First-principles data

transition-state theory on optB88-vdW//r²SCAN+rVV10 gives tricarbonyl(trimethylenemethane)ruthenium adsorbed on chlorinated monoclinic HfO2(-111) surface with 2.3 terminal and 6.9 bridging Cl atoms per nm² (simulation cell cross-section 1.31 nm²) (remark: not checked against measurements; includes the strain of a crowded layer) a log10[k_des,mol (s⁻¹)] at 150 °C of 10.8, a log10[k_des,mol (s⁻¹)] at 250 °C of 12.0 and a log10[k_des,mol (s⁻¹)] at 350 °C of 12.8.

r²SCAN+rVV10 gives the reaction [C6H5N]H* + Mn(iPr-amd)2 → [C6H5N]Mn(iPr-amd)* + HiPr-amd (Mn(iPr-amd)2 = bis(N,N'-diisopropylacetamidinato)manganese) at a full inhibitor layer of aniline (bound by aniline → C6H6N* + ½ H2; 4.5 per nm²) on bare TiN(100) (1.78 nm² cell) (remark: not checked against measurements; a structure isn't fully relaxed; from a constrained structure, not a true saddle) a transition-state level, with the zero of energy at the separated reactants of 4.29 eV and an activation energy from the adsorbed state of 5.02 eV.